Simulation summary

At the DFT-r2SCAN level, Mn at the Σ11 (113)[1-10] symmetric tilt grain boundary in fcc Rh (substituting for Rh, 2.78 solute atoms per nm²) shows a shortest Mn-Rh distance of 2.50 Å, a Bader charge of the Mn solute of 0.89 e, an expansion normal to the boundary, relative to the clean one of 0.00 Å and a magnetic moment of the Mn solute of 3.64 μB.